DFT results

compound  space group  theory  remark  result
Ge1 Nb2 Si3 Zr2  Pm  PBEsol  doubtful: the average over energy may be far from the value at the Fermi level itself, and can even change the other way  density of states within about 0.2 eV of the Fermi energy 0.484 states/eV per atom
Si2 Sn1  I4/mmm  PBEsol  -  density of states within about 0.2 eV of the Fermi energy 0.477 states/eV per atom; average band velocity magnitude at E_F 12.14 10⁵ m/s; arithmetic mean of the Voigt and Reuss shear moduli 15.20 GPa; VRH Young's modulus 42.31 GPa; energy relative to the P3m1 phase 149.2 meV per atom; Poisson's ratio (Voigt–Reuss–Hill average) 0.392